Simulation summary

formula & case & theory & remark & result \\
\hline
gas-phase protolysis Rh(C2H4)2Cp + CH3OH → Rh(C2H4)2(CH3O) + CpH & - & PW6B95-D3(BJ)//ωB97X-D3(BJ) & the same calculation in ωB97M-V missed its lab check on transition metals' reaction enthalpies & H(products) − H(reactants) at 298 K 166.8 kJ/mol \\
glassy InGaZnO₄ & O atom (bonded to 1 In and 2 Ga; 2.89 Å from the defect) at an O vacancy (charge +2; the missing O was bonded to 3 In and 1 Ga; nearest metals In at 2.2 Å, Ga at 2.2 Å, In at 2.4 Å, In at 2.9 Å and Zn at 3.5 Å) & r2SCAN meta-GGA & such values missed their lab check; a learned potential made the glass & ¹⁷O C_Q 6.57 MHz; asymmetry η_Q of the quadrupole coupling tensor 0.35 \\